Calculated properties

| formula | space group | functional | remark | magnetic moment [μB/atom] |
|---|---|---|---|---|
| Bi2Ir3Fe3V4Ti6 | I-4m2 | r2SCAN meta-GGA | the magnetic order is undecided | 0.00 |